Calculated properties

At the PBEsol level, lead cadmium tin sulfide (PbCdSnS<sub>3</sub>) (P3m1, trigonal) shows a lattice constant a of 4.031 Å, a lattice constant c of 9.798 Å, a density of 6.438 g/cm³ and a mean distance to the nearest neighbour of 2.809 Å. According to r2SCAN, lithium copper titanium sulfide (Li<sub>2</sub>Cu<sub>2</sub>TiS<sub>4</sub>) (I-42m, tetragonal) has a calculated band gap of 1.84 eV.